Computed values

According to HSE06 on r2SCAN geometries, an O atom (neighbours Ga at 1.89 Å (which has 4 O), Zn at 2.00 Å (4 O), Zn at 2.12 Å (4 O), Zn at 2.13 Å (4 O); 2.41 Å from the defect) at an O vacancy (charge 0; the missing O was bonded to 1 In and 3 Zn; nearest metals In at 1.5 Å, Zn at 2.0 Å, Zn at 2.1 Å, Zn at 2.2 Å and Ga at 3.9 Å) in InGaZnO4 with an amorphous structure (remark: such values missed their lab check; a learned potential made the glass) has a quadrupole coupling C_Q of ¹⁷O of 1.36 MHz and a field-gradient asymmetry η of 0.83.